formula	space group	case	method	ionization potential [eV]
Li3Ga2AlO6	C2/m	(010) surface, 4.3 Å film	HSE06@PBE	6.66
Li₂ReCl₆	-	Re_Li⁰ in a sheet, 36-atom supercell	PBE	5.50